First-principles data

compound	space group	method	result
tetragonal ScPd<sub>9</sub>Ag<sub>2</sub>	P4/mmm, tetragonal	OFR2	average DOS within approximately ±0.4 eV of the Fermi level 0.840 states/eV per atom
WTiV2O8	Cmmm	optB86b-vdW	average DOS within approximately ±0.4 eV of the Fermi level 0.482 states/eV per atom; degree of spin polarisation around E<sub>F</sub> 71.36 %; largest local magnetic moment (spin contribution) 1.539 μ_B